* CuHg2AlS4 (space group I-4): DFT-r2SCAN modulus of rigidity 24 GPa, elastic modulus 64 GPa
* MnNbTe (space group F-43m): r2SCAN+rVV10 heat of formation -0.12 eV/atom